DFT results

Formula	Symmetry	Case	Functional	Remark	Calculated energy gap [eV]
CaY3Bi4	P2/c	(010) surface, 8.8 Å film	HSE06	-	0.00
W5Nb2	R-3m, rhombohedral	-	HSE06	-	0.00
Rh2Sn	Pnma	(001) surface, 16.0 Å film	HSE06	-	0.00
Ag3Pt(311) slab	Pm-3m, cubic	3.6 Å film	HSE03	-	0.00
SnCu2Cl6	R3, rhombohedral	sheet, 1 layer	r2SCAN+D3(BJ)	-	1.13
Au2KRb(010) slab	Amm2, orthorhombic	9.3 Å film	PBEsol	-	0.00
P2Te3	C2/m, monoclinic	-	rVV10	-	0.00
YPdGa2	Cmcm	-	r2SCAN+D3(BJ)	-	0.00
Al5Co	P-3m1, trigonal	-	optB88-vdW	-	0.00
Ta2VO6	P42/mnm	(100) surface, 7.1 Å film	HSE06	not the ground state	1.33
LaNa3Cl6(11-20) slab	R-3, rhombohedral	10.5 Å film	HSE06	-	5.72
NiAuIn2	P-3m1	(11-20) surface, 6.2 Å film	AM05	-	0.00
CaMg5As4	P-3m1	(11-20) surface, 6.4 Å film	HSE06	-	1.26
SnIrLa(10-10) slab	P-62m, hexagonal	12.9 Å film	SG4	-	0.00
double perovskite strontium iron rhenium oxide(100) slab	I4/m, tetragonal	11.0 Å film	HSE06	doubtful	1.09
Co2TmB2C	I4/mmm, tetragonal	-	HISS	-	0.00